{"formula": "α-cristobalite SiO2(101) with a single-silanol density of 4.9 nm⁻²", "case": "band of the Si-O stretch of O bonded to Hf and Si (mixed with the Hf-O stretch of O bonded to Hf and Si; one mode per cell) at the reacting site before the step O-HfCl3* + H → O-HfCl2* + HCl (earlier: HfCl4 binds at O-H and loses Cl as HCl), 1.6 nm² supercell", "xc": "rev-vdW-DF2", "remark": "such values missed their lab check in r2SCAN+rVV10", "harmonic wavenumber [cm-1]": 997}